Calculated properties

When a substitutional B impurity at the Ge site (BGe) in quartz-type GeO₂ (charge -1, C2 symmetry) is calculated with PBEsol at r2SCAN's lattice, the mean separation of the defect's boron atom from 4 neighbouring oxygen atoms is 1.485 angstrom.